r2SCAN meta-GGA predicts that Ti₂FePd₉ in P4/mmm has a bulk elastic modulus of 192 GPa. WC gives SrCa₄Mg in P4/mmm a bulk elastic modulus of 22 GPa. SevenNet-0 (machine-learned potential) predicts that ZnHg₂S₃ in Cc has a bulk elastic modulus of 53 GPa. PET-OMat-S (machine-learned potential) gives ScNi₂B₂C in I4/mmm a bulk elastic modulus of 191 GPa. MACE-MPA-0 (machine-learned potential) predicts that MgTaRh2 in Fm-3m has a bulk elastic modulus of 171 GPa. r2SCAN meta-GGA predicts that L12 UIn₃ has a bulk elastic modulus of 69 GPa. PET-OMat-S (machine-learned potential) predicts that SnSe₃ in P4/nmm has a bulk elastic modulus of 37 GPa. PET-MAD-S 1.6 (machine-learned potential) predicts that Ti₆Sn₂As in P6̄2m has a bulk elastic modulus of 114 GPa. SevenNet-0 (machine-learned potential) predicts that BiGaCl₆ in R3̄ has a bulk elastic modulus of 16 GPa. SevenNet-l3i5 (machine-learned potential) gives Ru2RhNi2Ga5 in R-3m a bulk elastic modulus of 174 GPa. PET-OMAD-S (machine-learned potential) predicts that AsInS₂ in R3m (remark: doubtful: it relaxed to a cell whose proportions differ from the given one's by over 8%) has a bulk elastic modulus of 36 GPa. DFT-LDA predicts that KB₆ in Pm3̄m has a bulk elastic modulus of 141 GPa.